DFT results

A15 Cr3Pt (Pm-3n), neutral Cr-on-Pt antisite, 32-atom cell | AM05 | N(E) within ~0.4 eV of EF 1.266 states/eV per atom | max. atomic spin moment ms 0.001 Bohr magnetons